First-principles data

TaN(001)–amorphous HfO2–TaN(001) junction, Ta atom (bonded to 6 N at 2.21 to 2.29 Å and 1 Ta at 2.75 Å; 2.2 Å into the electrode from the electrode's outer plane) in a stack by LAK ΔSCF on r2SCAN geometries (remark: atoms' shifts narrowly missed their lab check; one small model of the interface) → Ta 4f binding energy relative to gas-phase TaF5 (solid referenced to the Fermi level, gas to the vacuum level) -12.09 eV, Ta 4f binding energy shift relative to the average peak position in the electrode interior -0.43 eV